| Crystal | System | Functional | Remark | Desorption energy (E_des) of the etch product [eV] |
|---|---|---|---|---|
| fluorinated (-111) facet of m-HfO2 carrying 18.3 F per square nanometre | reaction Hf(HCOO)2* + 2 F* → Hf vacancy + HfF2(HCOO)2(g) at a top Hf atom (originally bonded to 6 F; already out on the surface, 6.3 Å from its lattice site), in a rebuilt form of the surface, 1.31 nm² cell | ωB97M-V//r²SCAN+rVV10 | not checked against measurements; includes a rearrangement of the surface; the surface has many rebuilt forms, and lower ones may exist; the surface is metastable, as it has a lower form | 3.78 |